First-principles data

Task: estimate the SevenNet-0 (machine-learned potential) result for a (10-10)-oriented alpha-copper(I) gallium oxide surface (6.0 Å slab).
Answer: surface energy 1.33 J m⁻²

Task: estimate the SevenNet-0 (machine-learned potential) result for the (110) surface of VRhSb in F-43m (8.5 Å film).
Answer: surface energy 1.10 J m⁻²

Q: What does HISS give for a (10-10)-oriented trigonal Hf4In2BN surface in P-3m1 (8.6 Å slab) (remark: doubtful: it includes the strain energy of another functional's geometry)?
A: The surface energy is 2.44 J m⁻².

Q: What does r²SCAN give for a (1 0 0)-oriented tetragonal CsCo2S2 surface in I4/mmm (7.4 Å slab) (remark: doubtful: it includes the strain energy of another functional's geometry)?
A: The surface energy is 0.57 J m⁻².